Computed values

According to r2SCAN+rVV10, the ligand transfer F* + WCl6 → Cl* + WFCl5, which hands Cl to a top Hf atom (originally bonded to 6 F) on HfF4(100) (1.52 nm² slab cell) has a Cl-Hf separation at the saddle point (bond formed in the reaction) of 2.53 Å, a W-F separation at the saddle point (bond formed in the reaction) of 2.59 Å, a r(W-Cl) at the TS, bond broken of 2.83 Å, a r(F-Hf) at the TS, bond broken of 1.95 Å and a lower bound on the imaginary frequency of the transition state of 52 cm⁻¹. At the r2SCAN+rVV10 level, the ligand transfer F* + SiCl(CH3)3 → Cl* + SiF(CH3)3, which hands Cl to a top Hf atom (originally bonded to 5 F and 3 O) on HfO2(-111) (monoclinic, fluorinated surface, 18.3 F/nm²) (1.31 nm² slab cell) (remark: the starting site has a lower form; the surface is metastable, as it has a lower form) shows a Cl-Hf separation at the saddle point (bond formed in the reaction) of 2.54 Å, a Si-F separation at the saddle point (bond formed in the reaction) of 2.01 Å, a r(Si-Cl) at the TS, bond broken of 2.72 Å and a lower bound on the imaginary frequency of the transition state of 133 cm⁻¹.